First-principles data

NiMoSi (F-43m, no. 216), copper-on-nickel substitution (Cu_Ni), substitution level 1/8; rSCAN; average DOS within approximately ±0.4 eV of the Fermi level 0.625 states/eV per atom; spin polarisation near the Fermi level 32.16 %; total magnetic moment per cell 14.98 Bohr magnetons; maximum local spin moment 1.589 Bohr magnetons
ZnSiPAs (R3m, no. 160), neutral zinc vacancy (V_Zn), 28 atoms/cell; DFT-LDA; average DOS within approximately ±0.4 eV of the Fermi level 0.191 states/eV per atom
Si2GeC (P-4m2, no. 115); PBE+D2; average DOS within approximately ±0.4 eV of the Fermi level 0.168 states/eV per atom
HgNa6Sb (P-6m2, no. 187), neutral antisite antimony on the sodium sublattice (Sb_Na) (site 2 of 2), 24 atoms/cell; GGA-PBE; average DOS within approximately ±0.4 eV of the Fermi level 0.303 states/eV per atom
alpha-ZrSi (Pnma, no. 62); GGA-PBE; average DOS within approximately ±0.4 eV of the Fermi level 0.309 states/eV per atom
Rb2SbBr6 (Fm-3m, no. 225), neutral carbon interstitial (C_i), 36 atoms/cell; RPBE (remark: doubtful); average DOS within approximately ±0.4 eV of the Fermi level 0.175 states/eV per atom
VNbN2 (P-6m2, no. 187), tantalum-on-niobium substitution (Ta_Nb), with 11.1% tantalum; r²SCAN; average DOS within approximately ±0.4 eV of the Fermi level 0.179 states/eV per atom
Ti2S3Se (P3m1, no. 156); r2SCAN+D3(BJ); average DOS within approximately ±0.4 eV of the Fermi level 0.166 states/eV per atom
SrGa2 (P6/mmm); BLYP; average DOS within approximately ±0.4 eV of the Fermi level 0.431 states/eV per atom
Li15Si4 (I-43d, no. 220), arsenic-on-silicon substitution (As_Si), substitution level 1/8; GGA-PBEsol (remark: doubtful); average DOS within approximately ±0.4 eV of the Fermi level 0.192 states/eV per atom
NiPt3Si4 (Pm, no. 6), antimony-on-silicon substitution (Sb_Si) (next to 2 Ni, 4 Pt and 2 Si), with 12.5% antimony; PW91; average DOS within approximately ±0.4 eV of the Fermi level 0.298 states/eV per atom
MoGeSi (I4mm, no. 107); GGA-PBE; average DOS within approximately ±0.4 eV of the Fermi level 0.193 states/eV per atom
Ge3C (P-3m1, no. 164), arsenic-on-germanium substitution (As_Ge) (next to 4 Ge), substitution level 1/24; GGA-PBE; average DOS within approximately ±0.4 eV of the Fermi level 0.184 states/eV per atom
A15 V3Si (Pm-3n); GGA-PBE (remark: doubtful); average DOS within approximately ±0.4 eV of the Fermi level 1.165 states/eV per atom
LaCa3Si8 (P-4m2, no. 115), neutral oxygen interstitial (O_i), 24 atoms/cell; PW91; average DOS within approximately ±0.4 eV of the Fermi level 0.289 states/eV per atom
rock-salt HfC (Fm-3m); PW91; average DOS within approximately ±0.4 eV of the Fermi level 0.142 states/eV per atom
MnFe2Pd3Ni6 (Pm), neutral Fe-on-Pd antisite (next to 2 Fe, 2 Mn, 6 Ni and 2 Pd), 24-atom cell; r²SCAN; average DOS within approximately ±0.4 eV of the Fermi level 0.548 states/eV per atom; spin polarisation near the Fermi level -47.38 %; total magnetic moment per cell 33.27 Bohr magnetons; maximum local spin moment 3.728 Bohr magnetons
Sn2Cu3Ag3 (Pm, no. 6), gold-on-silver substitution (Au_Ag) (site 3 of 3), substitution level 1/12; GGA-PBEsol; average DOS within approximately ±0.4 eV of the Fermi level 0.246 states/eV per atom
MoWTi2Si4 (Pmm2, no. 25), lead-on-titanium substitution (Pb_Ti) (next to 6 Si, 2 Ti and 4 W), substitution level 1/8; AM05; average DOS within approximately ±0.4 eV of the Fermi level 0.506 states/eV per atom
PdSbSe (P213), S substituting for Se, 1 in 8; GGA-PBEsol; average DOS within approximately ±0.4 eV of the Fermi level 0.392 states/eV per atom
Al4CuIr (I422, no. 97), ruthenium-on-iridium substitution (Ru_Ir), substitution level 1/4; r2SCAN+rVV10; average DOS within approximately ±0.4 eV of the Fermi level 0.391 states/eV per atom
AlAg4 (R-3m, no. 166), indium-on-silver substitution (In_Ag) (next to 9 Ag and 3 Al), with 25% indium; DFT-LDA; average DOS within approximately ±0.4 eV of the Fermi level 0.298 states/eV per atom
NbTaAsP (Imm2, no. 44), silicon-on-arsenic substitution (Si_As), substitution level 1/9; r²SCAN; average DOS within approximately ±0.4 eV of the Fermi level 0.224 states/eV per atom
SnGe3 (R3m, no. 160), neutral tin vacancy (V_Sn), 28 atoms/cell; PBE+D3(BJ); average DOS within approximately ±0.4 eV of the Fermi level 0.257 states/eV per atom